Compound, Symmetry, Functional, vL (polycrystal) [km s⁻¹], Polycrystalline shear wave velocity vs [km s⁻¹], ΘD (elastic) [K]
Ba3ScTe2Se3, P63/mcm, "r2SCAN+rVV10, from the elastic constants", 3.29, 1.81, 189
rock-salt calcium sulfide, Fm-3m, "r2SCAN, from the elastic constants", 6.78, 4.09, 470